When PbHg<sub>2</sub>MgTe<sub>3</sub>S (space group P1, triclinic) is calculated with PET-MAD-S 1.6 (machine-learned potential) (remark: doubtful: the cell and its end members may not have kept one structure), the ΔE<sub>mix</sub> vs. I-4 PbHg<sub>2</sub>MgTe<sub>4</sub> and I-4 PbHg<sub>2</sub>MgS<sub>4</sub> is -3.801 meV per atom.